First-principles data

MnIr4 [I4/m], (001) surface, 5.7 Å film
functional: DFT-r2SCAN
remark: not the ground state
net magnetic moment: 0.54 μB per atom

MnCoGe(10-10) [P6_3/mmc, #194], 7.0 Å slab
functional: HISS
remark: doubtful: the cells may be in different spin or electronic states, so their differences needn't come from the stated change
net magnetic moment: 1.82 μB per atom

Ti2VO6 [Pnnm, #58]
functional: HSE12s
net magnetic moment: 0.11 μB per atom

WFeIr2(100) [I4/mmm, #139], 3.8 Å slab
functional: DFT-r2SCAN
net magnetic moment: 0.69 μB per atom

tetragonal rutile vanadium(IV) oxide(100), 4.5 Å slab
functional: DFT-r2SCAN
net magnetic moment: 0.33 μB per atom

NbCo5 [Cmmm]
functional: DFT-PBEsol
net magnetic moment: 0.78 μB per atom

double perovskite Ca2FeOsO6 [P21/c], (010) surface, 5.5 Å film
functional: r2SCAN+rVV10
remark: doubtful: the run may have ended in a false, metastable or unconverged electronic or spin state
net magnetic moment: 0.80 μB per atom

BaReF6(11-20) [R-3m, #166], 3.7 Å slab
functional: PBEsol+SOC
net magnetic moment: 0.36 μB per atom

Nb2FeGa3(10-10) [P6_3/mmc, #194], 4.4 Å slab
functional: HISS
net magnetic moment: 0.25 μB per atom

LaIrSbO6(11-20) [P312, #149], 10.6 Å slab
functional: HSEsol
net magnetic moment: 0.11 μB per atom

MnVSn2Se8 [P-1, #2]
functional: LDA+SOC
remark: not the ground state
net magnetic moment: 0.30 μB per atom

SrMnNiGe2 [I-4m2, #119]
functional: DFT-PBEsol
net magnetic moment: 0.55 μB per atom

MnPt7Si2(100) [I4/mmm, #139], 5.9 Å slab
functional: DFT-PBEsol
remark: not the ground state
net magnetic moment: 0.44 μB per atom

Co6BGe2 [P-62m, #189]
functional: DFT-r2SCAN
net magnetic moment: 0.82 μB per atom

Ti3RuZn2, slab cut parallel to the (101) plane, slab thickness ca. 9 Å, Miller indices {310} in the underlying cubic lattice, Nb substitution at the outermost Ti positions
functional: WC
net magnetic moment: 0.11 μB per atom

Sc2FePt [P4/mmm], (110) surface, 6.7 Å film
functional: DFT-HSE06
net magnetic moment: 0.40 μB per atom

Y3Co2Zn [P4/mmm], (110) surface, 7.1 Å film
functional: DFT-PBEsol
net magnetic moment: 0.00 μB per atom

CaMnF6 [C2/m], (100) surface, 11.7 Å film
functional: DFT-PBEsol
net magnetic moment: 0.38 μB per atom

BaSrZrMnO6 [F-43m, #216]
functional: mBJ
remark: not the ground state
net magnetic moment: 0.30 μB per atom

TiVO4(110) [Pmma, #51], 7.9 Å slab
functional: WC
net magnetic moment: 0.15 μB per atom

Co3PtNi2, (100) film, about 11 Å thick (on the ordered crystal's own axes), with Fe for the outermost Ni
functional: DFT-PBEsol
net magnetic moment: 1.41 μB per atom

Mn3Re3Cd2Ge4 [Cmmm, #65]
functional: PBEsol+SOC
net magnetic moment: 0.74 μB per atom

Ba2PtNi [R3m], (11-20) surface, 6.5 Å film
functional: DFT-PBEsol
net magnetic moment: 0.09 μB per atom

CoPt2(001) [I4_1/amd, #141], 17.2 Å slab
functional: DFT-HSE06
net magnetic moment: 0.97 μB per atom